Relaxed structures from a DFT study of CH3 adsorbed on Si-terminated tetragonal MoSi2(112) precovered with 6.5 Br per nm²

They can include metastable forms and reference structures, such as a clean host or a free molecule. Learned potentials proposed many of the starting structures, and made any amorphous part.

A slab (Br8CH3Mo24Si60), relaxed in rev-vdW-DF2 with the first 48 atoms held:
96
Lattice="12.8556 0 0 -3.222 9.6417 0 0 0 25" pbc="T T F"
Si 3.178 3.18 6
Si 9.606 3.18 6
Si -0.039 6.394 6
Si 6.389 6.394 6
Si 3.172 9.608 6
Si 9.6 9.608 6
Si 5.609 2.397 6.673
Si 12.036 2.397 6.673
Si 2.392 5.611 6.673
Si 8.82 5.611 6.673
Si -0.825 8.825 6.673
Si 5.603 8.825 6.673
Mo 1.581 1.583 7.321
Mo 8.009 1.583 7.321
Mo 4.793 4.797 7.321
Mo 11.22 4.797 7.321
Mo 1.576 8.011 7.321
Mo 8.004 8.011 7.321
Si 3.982 0.769 7.968
Si 10.41 0.769 7.968
Si 0.765 3.983 7.968
Si 7.193 3.983 7.968
Si 3.977 7.197 7.968
Si 10.404 7.197 7.968
Si 3.196 3.199 8.641
Si 9.624 3.199 8.641
Si -0.02 6.413 8.641
Si 6.407 6.413 8.641
Si 3.191 9.627 8.641
Si 9.619 9.627 8.641
Mo 5.597 2.385 9.289
Mo 12.024 2.385 9.289
Mo 2.38 5.599 9.289
Mo 8.808 5.599 9.289
Mo -0.836 8.813 9.289
Mo 5.591 8.813 9.289
Si 1.57 1.571 9.937
Si 7.997 1.571 9.937
Si 4.781 4.785 9.937
Si 11.209 4.785 9.937
Si 1.564 7.999 9.937
Si 7.992 7.999 9.937
Si 4 0.787 10.609
Si 10.428 0.787 10.609
Si 0.784 4.001 10.609
Si 7.212 4.001 10.609
Si 3.995 7.215 10.609
Si 10.423 7.215 10.609
Mo 3.195 3.196 11.247
Mo 9.601 3.196 11.238
Mo -0.029 6.4 11.254
Mo 6.409 6.391 11.282
Mo 3.192 9.628 11.252
Mo 9.611 9.608 11.283
Si 5.613 2.401 11.862
Si 2.411 5.597 11.856
Si 8.754 5.661 11.882
Si -0.829 8.828 11.859
Si 5.621 8.823 11.879
Si 12.003 2.369 12.055
Si 8.023 1.613 12.587
Si -1.467 4.729 12.553
Si 1.61 1.62 12.68
Si 4.798 4.783 12.714
Si 1.589 8.01 12.716
Si 8.049 8.014 12.796
Mo 4.014 0.78 13.102
Mo 3.977 7.222 13.095
Mo 10.374 0.783 13.207
Mo 7.214 3.933 13.248
Mo 0.883 4.045 13.184
Mo -2.367 7.228 13.204
Si 3.242 3.147 13.817
Si 0.054 6.374 13.807
Si 6.278 6.656 13.836
Si -3.054 9.563 13.81
Si 3.17 9.584 13.818
Si 9.558 4.879 13.977
Si -0.446 8.683 14.448
Si 5.627 2.277 14.474
Si 9.244 2.639 14.498
Si 2.582 5.615 14.46
Si 5.485 8.965 14.533
Si 11.703 1.177 15.273
Br 0 3.227 15.603
Br 6.688 5.212 15.617
Br 9.945 6.434 15.775
Br 5.376 2.162 16.731
Br 2.569 5.598 16.727
Br -0.443 8.775 16.718
Br 9.026 2.692 16.788
Br 5.314 8.621 16.782
C 11.855 0.464 17.001
H 8.273 9.066 16.985
H 0.059 0.474 17.295
H 11.261 1.033 17.728

A slab (Br8CH3Mo24Si60), relaxed in rev-vdW-DF2 with the first 48 atoms held:
96
Lattice="12.8556 0 0 -3.222 9.6417 0 0 0 25" pbc="T T F"
Si 3.178 3.18 6
Si 9.606 3.18 6
Si -0.039 6.394 6
Si 6.389 6.394 6
Si 3.172 9.608 6
Si 9.6 9.608 6
Si 5.609 2.397 6.673
Si 12.036 2.397 6.673
Si 2.392 5.611 6.673
Si 8.82 5.611 6.673
Si -0.825 8.825 6.673
Si 5.603 8.825 6.673
Mo 1.581 1.583 7.321
Mo 8.009 1.583 7.321
Mo 4.793 4.797 7.321
Mo 11.22 4.797 7.321
Mo 1.576 8.011 7.321
Mo 8.004 8.011 7.321
Si 3.982 0.769 7.968
Si 10.41 0.769 7.968
Si 0.765 3.983 7.968
Si 7.193 3.983 7.968
Si 3.977 7.197 7.968
Si 10.404 7.197 7.968
Si 3.196 3.199 8.641
Si 9.624 3.199 8.641
Si -0.02 6.413 8.641
Si 6.407 6.413 8.641
Si 3.191 9.627 8.641
Si 9.619 9.627 8.641
Mo 5.597 2.385 9.289
Mo 12.024 2.385 9.289
Mo 2.38 5.599 9.289
Mo 8.808 5.599 9.289
Mo -0.836 8.813 9.289
Mo 5.591 8.813 9.289
Si 1.57 1.571 9.937
Si 7.997 1.571 9.937
Si 4.781 4.785 9.937
Si 11.209 4.785 9.937
Si 1.564 7.999 9.937
Si 7.992 7.999 9.937
Si 4 0.787 10.609
Si 10.428 0.787 10.609
Si 0.784 4.001 10.609
Si 7.212 4.001 10.609
Si 3.995 7.215 10.609
Si 10.423 7.215 10.609
Mo 6.399 6.392 11.244
Mo 3.173 9.629 11.23
Mo 3.207 3.178 11.302
Mo 9.618 3.178 11.26
Mo -0.013 6.418 11.251
Mo 9.607 9.625 11.265
Si 5.552 2.442 11.894
Si 12.053 2.388 11.854
Si 2.398 5.617 11.892
Si 8.771 5.613 11.901
Si -0.806 8.825 11.864
Si 5.519 8.834 11.858
Si 8.189 1.528 12.562
Si 1.607 8.04 12.595
Si 1.608 1.568 12.725
Si 4.855 4.83 12.705
Si 11.238 4.803 12.714
Si 8.088 7.964 12.655
Mo 0.763 4.004 13.085
Mo -2.398 7.21 13.11
Mo 10.511 0.826 13.234
Mo 3.979 7.21 13.157
Mo 4.022 0.71 13.254
Mo 7.277 4.031 13.257
Si 9.72 3.169 13.804
Si 3.064 3.514 13.843
Si -0.01 6.346 13.813
Si -3.167 9.557 13.837
Si 6.368 1.589 13.964
Si 6.132 8.27 14.084
Si 6.139 5.996 14.436
Si -0.486 2.311 14.458
Si 9.26 5.469 14.486
Si -0.759 8.681 14.48
Si 2.876 8.982 14.533
Si 2.299 5.766 14.607
Br 3.557 2.038 15.602
Br 9.744 0.144 15.818
Br 6.967 2.964 15.791
C 2.062 5.54 16.475
H 1.577 4.567 16.649
Br -0.492 2.376 16.731
Br 9.439 5.425 16.744
Br 5.714 6.019 16.701
Br -0.983 8.601 16.743
Br 2.743 9.01 16.809
H 1.406 6.335 16.859
H 3.019 5.582 17.009

A slab (Br8Mo24Si60), relaxed in rev-vdW-DF2 with the first 48 atoms held:
92
Lattice="12.8556 0 0 -3.222 9.6417 0 0 0 25" pbc="T T F"
Si 3.178 3.18 6
Si 9.606 3.18 6
Si -0.039 6.394 6
Si 6.389 6.394 6
Si 3.172 9.608 6
Si 9.6 9.608 6
Si 5.609 2.397 6.673
Si 12.036 2.397 6.673
Si 2.392 5.611 6.673
Si 8.82 5.611 6.673
Si -0.825 8.825 6.673
Si 5.603 8.825 6.673
Mo 1.581 1.583 7.321
Mo 8.009 1.583 7.321
Mo 4.793 4.797 7.321
Mo 11.22 4.797 7.321
Mo 1.576 8.011 7.321
Mo 8.004 8.011 7.321
Si 3.982 0.769 7.968
Si 10.41 0.769 7.968
Si 0.765 3.983 7.968
Si 7.193 3.983 7.968
Si 3.977 7.197 7.968
Si 10.404 7.197 7.968
Si 3.196 3.199 8.641
Si 9.624 3.199 8.641
Si -0.02 6.413 8.641
Si 6.407 6.413 8.641
Si 3.191 9.627 8.641
Si 9.619 9.627 8.641
Mo 5.597 2.385 9.289
Mo 12.024 2.385 9.289
Mo 2.38 5.599 9.289
Mo 8.808 5.599 9.289
Mo -0.836 8.813 9.289
Mo 5.591 8.813 9.289
Si 1.57 1.571 9.937
Si 7.997 1.571 9.937
Si 4.781 4.785 9.937
Si 11.209 4.785 9.937
Si 1.564 7.999 9.937
Si 7.992 7.999 9.937
Si 4 0.787 10.609
Si 10.428 0.787 10.609
Si 0.784 4.001 10.609
Si 7.212 4.001 10.609
Si 3.995 7.215 10.609
Si 10.423 7.215 10.609
Mo 3.197 3.195 11.247
Mo 9.602 3.198 11.234
Mo -0.033 6.404 11.256
Mo 6.411 6.386 11.285
Mo 3.194 9.628 11.255
Mo 9.611 9.605 11.266
Si 5.614 2.402 11.863
Si 2.411 5.593 11.857
Si 8.761 5.657 11.881
Si -0.838 8.838 11.86
Si 5.621 8.818 11.876
Si 12.007 2.369 12.052
Si 8.026 1.617 12.598
Si -1.472 4.734 12.565
Si 1.602 1.605 12.711
Si 4.797 4.782 12.715
Si 1.581 8.015 12.723
Si 8.053 8.018 12.769
Mo 4.016 0.78 13.104
Mo 3.971 7.222 13.09
Mo 10.394 0.757 13.179
Mo 7.223 3.932 13.247
Mo 0.881 4.047 13.188
Mo -2.377 7.249 13.203
Si 3.233 3.152 13.819
Si 0.044 6.388 13.811
Si 6.263 6.656 13.825
Si -3.129 9.621 13.832
Si 3.168 9.586 13.822
Si 9.552 4.907 13.995
Si -0.516 8.732 14.447
Si 5.627 2.284 14.472
Si 9.306 2.644 14.474
Si 2.531 5.662 14.466
Si 5.473 8.955 14.527
Si 11.567 1.109 15.452
Br -0.007 3.215 15.568
Br 6.695 5.223 15.605
Br 9.917 6.469 15.772
Br 5.41 2.169 16.73
Br 2.552 5.651 16.727
Br -0.51 8.842 16.706
Br 9.09 2.682 16.773
Br 5.463 8.632 16.776
